Computed values

Formula	Symmetry	System	Functional	Remark	Result
HfTiO4	I-4m2	-1% biaxial strain in the (100) plane	PBE	-	energy relative to the unstrained cell 2.626 meV/atom; mean in-plane stress, positive in tension -3.187 GPa
Mo1 S2 Se2 W1	-	free-standing 2D crystal, uniaxial ε = +0.8% along the shortest lattice translation	PBE	-	energy relative to the unstrained cell 0.624 meV/atom; uniaxial stress, positive in tension 0.932 N/m
Pt2In3Al	Cmmm	-4.5% biaxial strain in the (001) plane	PET-MAD-S 1.6 (machine-learned potential)	-	energy relative to the unstrained cell 38.38 meV/atom; mean in-plane stress, positive in tension -7.664 GPa
Sr2AlTaO6	C2/m	+3% uniaxial strain along [010]	PBEsol	-	energy relative to the unstrained cell 8.792 meV/atom; uniaxial stress, positive in tension 8.068 GPa
Ge1 O8 Si3	C2	under biaxial strain of -1.6% in the (100) plane	MACE-MPA-0 (machine-learned potential)	-	energy relative to the unstrained cell 1.035 meV/atom; mean in-plane stress, positive in tension -0.664 GPa
orthorhombic BaI2	-	under biaxial strain of +3% in the (001) plane	PBE	-	energy relative to the unstrained cell 6.305 meV/atom; mean in-plane stress, positive in tension 0.741 GPa
Ge1 N2 O1 Si1	Cm	+3% [010] uniaxial strain, lateral dimensions fixed	PBE	doubtful	energy relative to the unstrained cell 8.739 meV/atom
tetragonal CaTiO3 perovskite	-	+2.4% biaxial (001) strain at constant perpendicular cell length	PBEsol	-	energy relative to the unstrained cell 14.42 meV/atom; mean in-plane stress, positive in tension 8.567 GPa
Hf1 O8 Ti3	Cm	under biaxial strain of +2.4% in the (010) plane	SevenNet-l3i5+D3(BJ) (machine-learned potential)	-	energy relative to the unstrained cell 13.11 meV/atom; mean in-plane stress, positive in tension 6.580 GPa
Ge1 N8 Si5	I-4	-0.75% axial strain in the [110] direction	SevenNet-l3i5 (machine-learned potential)	-	energy relative to the unstrained cell 0.616 meV/atom; uniaxial stress, positive in tension -2.670 GPa
Pb6 Se1 Te5	P2/m	+1.5% [100]/[001] shear strain	GFN1-xTB (tight binding)	-	energy relative to the unstrained cell 2.386 meV/atom; shear stress 1.750 GPa
Ga1 In5 S1 Se5	P3m1	+3% [1-100] uniaxial strain, lateral dimensions fixed	PBE+D3(BJ)	-	energy relative to the unstrained cell 5.211 meV/atom; uniaxial stress, positive in tension 1.939 GPa
B3 AlAs	-	under biaxial strain of +1.6% in the (110) plane	GFN1-xTB (tight binding)	-	energy relative to the unstrained cell 4.024 meV/atom; mean in-plane stress, positive in tension 1.864 GPa
Mn1 Nb1 Ta1 V3	R3m	under biaxial strain of +2% in the (0001) plane	PET-MAD-S 1.6 (machine-learned potential)	-	energy relative to the unstrained cell 11.53 meV/atom; mean in-plane stress, positive in tension 6.554 GPa
Mg1 S2 Sn1	-	free-standing 2D crystal, uniaxial ε = +4% along the shortest lattice translation	PET-OMAD-S (machine-learned potential)	-	energy relative to the unstrained cell 4.016 meV/atom; uniaxial stress, positive in tension 0.943 N/m
La1 Nd1 O3	P3m1	under biaxial strain of -0.5% in the (0001) plane	SevenNet-0+D3(BJ) (machine-learned potential)	-	energy relative to the unstrained cell 0.510 meV/atom; mean in-plane stress, positive in tension -1.056 GPa
CuPt-ordered Ga2PAs	R3m	-1.5% uniaxial strain along [0001]	r2SCAN+D3(BJ)	-	energy relative to the unstrained cell 2.449 meV/atom; uniaxial stress, positive in tension -2.398 GPa
Ge1 Si5 Sn2	P3m1	-0.5% axial strain in the [11-20] direction	r2SCAN	-	energy relative to the unstrained cell 0.265 meV/atom; uniaxial stress, positive in tension -0.636 GPa
wurtzite ZnO	P6_3mc	-1% axial strain in the [0001] direction	PET-OMAD-S (machine-learned potential)	-	energy relative to the unstrained cell 0.589 meV/atom; uniaxial stress, positive in tension -1.514 GPa
6H-ZnS	P6_3mc	under biaxial strain of -4.5% in the (0001) plane	PET-OMat-S (machine-learned potential)	-	energy relative to the unstrained cell 40.04 meV/atom; mean in-plane stress, positive in tension -7.351 GPa
B1 Hf1 N1 Ti1	R3m	under biaxial strain of +0.5% in the (0001) plane	PET-MAD-S 1.6 (machine-learned potential)	-	energy relative to the unstrained cell 0.844 meV/atom; mean in-plane stress, positive in tension 2.236 GPa
Mg5 O6 Zn1	C2/m	+1.5% [001]/[010] shear strain	PET-OMAD-S (machine-learned potential)	-	energy relative to the unstrained cell 0.573 meV/atom; shear stress 1.280 GPa
YLuSi2O7	C2	+1.6% uniaxial strain along [001]	PET-MAD-S 1.6 (machine-learned potential)	-	energy relative to the unstrained cell 1.268 meV/atom; uniaxial stress, positive in tension 2.013 GPa
La2CoAlO6	P4/mmm	+2% biaxial strain in the (100) plane, other dimensions held	PBE	-	energy relative to the unstrained cell 11.88 meV/atom; mean in-plane stress, positive in tension 8.444 GPa